Simulation summary

We ran r2SCAN on the Mn-W-Al compound Mn₂WAl (Fm3̄m) and found that its site magnetic moment (max.) is 3.23 Bohr magnetons, its μ_0M_s is 1.05 T, its magnitude of the spin polarisation of the Fermi-level density of states is 4 % and its energy change from FM to the most stable non-FM ordering is 117 meV per magnetic atom. When silver chromium vanadium oxide (AgCrVO₄) (Pmmn) is calculated with r²SCAN+U, the site magnetic moment (max.) is 2.57 Bohr magnetons, the μ_0M_s is 0.00 T and the energy change from FM to the most stable non-FM ordering is -10 meV per magnetic atom.